Computed values

orthorhombic TiHfSrBaO₆ in No. 47, -3% uniaxial strain along [001], other dimensions held by PBEsol => computed smallest valence-to-conduction band gap at the same k-point 2.378 eV
cadmium chloride (CdCl₂), two-dimensional crystal by PBEsol => computed smallest valence-to-conduction band gap at the same k-point 3.987 eV